First-principles data

Within RPBE//rev-vdW-DF2, H2* dissociation to 2 H* on Si-terminated tetragonal WSi2(112) in the presence of preadsorbed hydrogen (9.6 atoms/nm²) (1.24 nm² surface supercell) (remark: the layer rearranges into a higher form than its reference, and a lower one may exist) is found to have an activation barrier for the back reaction starting from separately adsorbed products of 1.19 eV.